Calculated properties

1. OsAl (Pm-3m), self-supporting film (orientation (100), thickness 1.05 nm), 7 atomic layers thick, Al-terminated top and bottom, current in the [011] direction at 300 K: RPBE on rescaled r²SCAN geometries (remark: not checked against measurements) ballistic conductance per unit width for a Fermi level shift of -0.2 eV 12.9 G₀/nm, ballistic conductance per unit width for a Fermi level shift of -0.1 eV 12.9 G₀/nm, ballistic conductance per unit width for a Fermi level shift of +0.1 eV 10.1 G₀/nm, ballistic conductance per unit width for a Fermi level shift of +0.2 eV 7.71 G₀/nm
2. gas-phase protolysis Ni(CH2CHCH2)Cp + CH3C(O)OH → Ni(CH3C(O)O)Cp + CH3CHCH2: transition-state theory with Eckart tunneling on PW6B95-D3(BJ)//ωB97X-D3(BJ) (remark: the same calculation in ωB97M-V missed its lab check on rates; needs a change of spin, so may be far slower; another path, which needs no crossing of spins, may set the rate) decadic logarithm of the infinite-pressure rate coefficient in cm³ s⁻¹ molecule⁻¹ for the triplet route at 100 °C -18.4, decadic logarithm of the infinite-pressure rate coefficient in cm³ s⁻¹ molecule⁻¹ for the triplet route at 200 °C -17.5, decadic logarithm of the infinite-pressure rate coefficient in cm³ s⁻¹ molecule⁻¹ for the triplet route at 300 °C -16.9, decadic logarithm of the infinite-pressure rate coefficient in cm³ s⁻¹ molecule⁻¹ for the triplet route at 400 °C -16.4
3. a shorted capacitor of polar (Pca21) Hf0.5Zr0.5O2 (001) between W(110) electrodes, 8 cation planes thick, ordered alloy, bcc W strained to fit the film, abrupt single-domain model, polarization counted from cubic fluorite, with 1/2 F added for each outermost cation at its top interface: LDA on r²SCAN+rVV10 geometries (remark: not checked against measurements) shift in the average of the top and bottom electron barriers on switching the polarization from down to up 0.16 eV
4. amorphous In-Zn oxide (In:Zn = 5:1), Zn atom (neighbours O at 1.95, 2.03 and 2.06 Å; H at 1.67 Å; nearest metal In at 3.01 Å; 1.67 Å from the defect) at an O vacancy holding two H (charge +2; as one H on metal and a hydroxyl; the missing O was bonded to 2 In and 1 Zn; nearest metals Zn at 1.8 Å, In at 2.2 Å, In at 2.5 Å, In at 3.4 Å and In at 3.4 Å): HSE06 ΔSCF on r²SCAN geometries (remark: not checked against measurements; a learned potential made the glass; without the cell's charged background, about 0.2 eV higher per unit of positive charge) EB(Zn 2p) − ⟨EB(Zn 2p, defect-free film)⟩ 0.66 eV
5. Hf(NH)F3(a) → HfF3(a) + NH(a), HfN(100), Hf/N termination: optB88-vdW//rev-vdW-DF2 (remark: the same calculation in rev-vdW-DF2 missed its lab check) Ea from the adsorbed reactant 2.31 eV
6. MgO (Fm-3m), Sc on Mg's site next to interstitial H, charge +1, spin 1/2, about C3v symmetry, nucleus: Sc with 1 H at 1.93 Å and 6 O at 2.11 to 2.13 Å, part of the defect, 1.93 Å from the atom with the most spin: HSE (remark: transition-metal guests' couplings missed their lab check; this charge is never the stable one) smallest-magnitude principal value of the ⁴⁵Sc hyperfine tensor 4.15 MHz, middle-magnitude principal ⁴⁵Sc HFCC -18.7 MHz, largest-magnitude principal value of the ⁴⁵Sc hyperfine tensor -18.7 MHz, core-polarization contribution to the ⁴⁵Sc isotropic hyperfine coupling constant -9.15 MHz
7. transition state 2 for aqueous-phase rupture of the Sc–N bond by F⁻ in a ScF2(H2O)-NHSc(OH)2(H2O) cluster representing ScN, 3 further explicit waters, etchant at 1 mol/L, a path on which the metal first binds the new group; at this point: Sc-N breaks and H transfer: B3LYP-D4/C-PCM Sc–N(leaving group) distance 2.823 Å, unsigned wavenumber of the imaginary mode 139 cm^-1
8. pre-reaction complex of the gas-phase protolysis RuF5 + HCl → RuClF4 + HF, quartet spin state: ωB97M-V//ωB97X-D3(BJ) (remark: not checked against measurements) H − H(separated reactants) at 298 K -72.7 kJ mol⁻¹
9. aqueous Ge–N bond cleavage by H2O2 (O–O bond intact) in the GeF3-NHGe(OH)3 cluster model of an oxidized germanium nitride surface, 1 M etchant, 3 more waters treated explicitly, associative channel: PBE0-D3(BJ)/SMD//B3LYP-D4 (remark: this method missed its lab check; no saddle was found, so a constrained structure stands in for it) relative free energy of TS6 (Ge-N scission, 25 °C, isolated reactants = 0) 4.0 kJ mol⁻¹
10. perovskite (BaTiO3)_8 containing 1 Ti-site Mg and 2 Ba-site La, stress-free Cm structure, most stable atomic arrangement found: r²SCAN+rVV10 (remark: not checked against measurements) normalized projection of the VBM onto O atoms 0.98, Ti character of the CBM 0.91, O character of the CBM 0.07
11. amorphous indium gallium zinc oxide with an atomic ratio of In:Ga:Zn = 1:4:1, Ga atom (bonded to 4 O at 1.82 to 1.85 Å) (the lower in coupling of 2 such), sample 4, generated by quenching, no defect introduced: r²SCAN with semicore states (remark: such values missed their lab check; a learned potential made the glass) ⁷¹Ga quadrupole coupling C_Q (eQV_zz/h) -13.1 MHz
12. gaseous Ru(CO)2(PMe3), name: dicarbonyl(trimethylphosphine)ruthenium: binary-encounter-Bethe (BEB) theory on G0W0 levels//ωB97X-D3(BJ) (remark: not checked against measurements) maximum total EI cross section 27.8 Å², electron kinetic energy at the ionisation cross-section peak (E_peak) 73 eV
13. initially clean Pd(111) after adsorption of 15.3 Cl atoms per nm², reaction HCl(g) → Cl(surface) + 1/2 H2(g), lateral cell area of 0.79 nm²: RPBE//r²SCAN+rVV10 (remark: r2SCAN+rVV10 missed its lab check; a rebuilt layer, which a real surface needn't reach; its electronic state is in doubt; r2SCAN+rVV10's magnetism here may be an artefact) coverage-averaged reaction energy, 0 → this coverage 0.25 eV
14. second transition state in the aqueous oxidation of the Si-Si bond of Si(NH2)3-SiH3 (a cluster model of silicon-rich nitride) by peracetic acid, 3 further explicit waters, etchant at 1 mol/L, multistep oxidation; at this point: 2 Si-O bonds form, Si-Si breaks and O-O breaks: ωB97M-V/SMD//B3LYP-D4 Si–Si(leaving group) Wiberg bond index 0.69, IAO charge on the central Si atom 1.47 e, net atomic charge of the leaving Si from IAO population analysis 0.33 e, Wiberg bond index of the forming Si–O bond 0.05
15. Al on Hf's site near the interface of amorphous HfO2 on amorphous Al2O3, 5.5 Å into the amorphous HfO2 from interface 2, at a site bonded to 6 O: TASK (remark: one site in one model; a metastable level in HSE06; the glass itself may hold the carrier; involves a charge at which the stack's own anions bond to each other; the same calculation in HSE06 missed its lab check) thermodynamic transition level ε(+1/0) relative to the valence band maximum of amorphous HfO2 0.35 eV
16. ligand-exchange pathway from RuF5 + SiH2I2 to RuF4I + SiH2FI in the gas phase: PBE0-D3(BJ) on a saddle from the learned potential OrbMol-v2 (remark: not checked against measurements; DFT didn't confirm this saddle) transition-state electronic energy relative to the separated reactants (quartet path, step 2 of 3) -62.0 kJ/mol